DFT results

Nb6MoOs (Pmmm, #47); r2SCAN+rVV10; theoretical band gap 0.0 eV
CsInCdCl6 (P312), on the lattice of CsGaCdCl6; HSE06 hybrid DFT; theoretical band gap 5.2 eV
C14H12O8S4 (P-1, #2); rVV10; theoretical band gap 0.7 eV
Zr2NbVO8F2 (Cm, #8); DFT (PBEsol); theoretical band gap 3.0 eV
Ge3S4Te2 (P-3m1, #164); DFT-LDA; theoretical band gap 0.0 eV
Ba2CuFeO3S (P4/nmm, #129), ε_biax = -3.6% in the (100) plane; mBEEF; theoretical band gap 0.0 eV
MoSn3Se8, two-dimensional crystal; DFT-LDA (remark: not the ground state); theoretical band gap 0.0 eV
HfPtGe (Pnma, #62), ε_biax = +1% in the (010) plane; HSE12s; theoretical band gap 0.0 eV
CdPb3S3Se (Pmmm, #47); HSE06 hybrid DFT; theoretical band gap 0.6 eV
Sc3Zr3VBi2 (P-62m, #189); DFT (PBEsol); theoretical band gap 0.0 eV
MgHgCdS3 (P3m1, #156); WC; theoretical band gap 0.6 eV
AgCu2SbTe4 (I-42m, #121); MGGAC; theoretical band gap 0.0 eV